- CoSi2 (space group Fm-3m), interstitial Co: RPBE + dilute-defect thermodynamics (remark: not checked against measurements) E_f,eff (low T, stoichiometric composition) 0.54 eV
- ruthenium monosilicide (space group Pm3̄m), Ruᵢ defect: RPBE + dilute-defect thermodynamics (remark: not checked against measurements; a host atom left its site as it relaxed; may not be converged with the cell's size) E_f,eff (low T, stoichiometric composition) 7.85 eV
- ScAl (space group Pm3̄m), Vac(Sc) defect: RPBE + dilute-defect thermodynamics (remark: not checked against measurements) E_f,eff (low T, stoichiometric composition) 0.57 eV
- tantalum disilicide (space group P6₂22), Taᵢ defect: RPBE + dilute-defect thermodynamics (remark: not checked against measurements; may not be converged with the cell's size) E_f,eff (low T, stoichiometric composition) 6.64 eV
- pentamolybdenum trisilicide (space group I4/mcm), Moᵢ defect, after kicking one silicon atom out of its site: RPBE + dilute-defect thermodynamics (remark: not checked against measurements) E_f,eff (low T, stoichiometric composition) 5.31 eV
- zirconium trialuminide (space group Pm3̄m), Alᵢ defect: PBEsol + dilute-defect thermodynamics (remark: not checked against measurements) E_f,eff (low T, stoichiometric composition) 3.62 eV
- Al₆Re (space group Cmcm), Alᵢ defect: RPBE + dilute-defect thermodynamics (remark: not checked against measurements; a host atom left its site as it relaxed) E_f,eff (low T, stoichiometric composition) 1.32 eV
- cobalt monosilicide (space group P2₁3), Si(Co) defect: r2SCAN + dilute-defect thermodynamics (remark: not checked against measurements; may not be converged with the cell's size) E_f,eff (low T, stoichiometric composition) 3.70 eV
- calcium monosilicide (space group Cmcm), Vac(Si) defect: RPBE + dilute-defect thermodynamics (remark: not checked against measurements) E_f,eff (low T, stoichiometric composition) 1.24 eV
- Al₂Y (space group Fd3̄m), Vac(Al) defect: r2SCAN + dilute-defect thermodynamics (remark: not checked against measurements) E_f,eff (low T, stoichiometric composition) 1.76 eV
- Ni₅Al₃ (space group Cmmm), Ni(Al) defect, Al 2b site, a < b: r2SCAN + dilute-defect thermodynamics (remark: not checked against measurements) E_f,eff (low T, stoichiometric composition) 0.45 eV
- copper dialuminide (space group I4/mcm), Cu(Al) defect: PBEsol + dilute-defect thermodynamics (remark: not checked against measurements) E_f,eff (low T, stoichiometric composition) 0.67 eV
- Zr4Al3 (space group P6/mmm), Al on Zr's site, the 2e Zr site: RPBE + dilute-defect thermodynamics (remark: not checked against measurements) E_f,eff (low T, stoichiometric composition) 1.43 eV
- rhodium monosilicide (space group P2₁3), Rh(Si) defect: RPBE + dilute-defect thermodynamics (remark: not checked against measurements) E_f,eff (low T, stoichiometric composition) 1.98 eV
- tungsten silicide (space group I4/mmm), Vac(Si) defect: RPBE + dilute-defect thermodynamics (remark: not checked against measurements; may not be converged with the cell's size) E_f,eff (low T, stoichiometric composition) 1.75 eV
- Al₈Mo₃ (space group C2/m), Mo(Al) defect, Al at 4i, first-shell neighbor Al at d = 2.65 Å, monoclinic angle 101°: r2SCAN + dilute-defect thermodynamics (remark: not checked against measurements) E_f,eff (low T, stoichiometric composition) 2.92 eV
- CuAl (space group C2/m), Cu(Al) defect, Al sublattice 2d, lattice parameter β = 125°: PBEsol + dilute-defect thermodynamics (remark: not checked against measurements) E_f,eff (low T, stoichiometric composition) 0.42 eV
- tantalum trialuminide (space group I4/mmm), Taᵢ defect, D0₂₂ phase: PBEsol + dilute-defect thermodynamics (remark: not checked against measurements; a host atom left its site as it relaxed; may not be converged with the cell's size) E_f,eff (low T, stoichiometric composition) 5.33 eV
- Al₂Ti (space group Cmmm), Vac(Al) defect, Al 2b site, a < b: r2SCAN + dilute-defect thermodynamics (remark: not checked against measurements) E_f,eff (low T, stoichiometric composition) 1.79 eV
- Al3Sc (space group Pm-3m), interstitial Sc, having pushed one Al off its site: r2SCAN + dilute-defect thermodynamics (remark: not checked against measurements; may not be converged with the cell's size) E_f,eff (low T, stoichiometric composition) 4.56 eV
- Re₂Al (space group I4/mmm), Vac(Al) defect: PBEsol + dilute-defect thermodynamics (remark: not checked against measurements) E_f,eff (low T, stoichiometric composition) 2.95 eV
- Ni₂Al₃ (space group P3̄m1), Alᵢ defect: RPBE + dilute-defect thermodynamics (remark: not checked against measurements) E_f,eff (low T, stoichiometric composition) 0.67 eV
- ditantalum silicide (space group I4/mcm), Ta(Si) defect: RPBE + dilute-defect thermodynamics (remark: not checked against measurements) E_f,eff (low T, stoichiometric composition) 3.31 eV
- Al₃Hf (space group I4/mmm), Vac(Al) defect, Al(4d) site in the D0_22 phase: r2SCAN + dilute-defect thermodynamics (remark: not checked against measurements) E_f,eff (low T, stoichiometric composition) 2.62 eV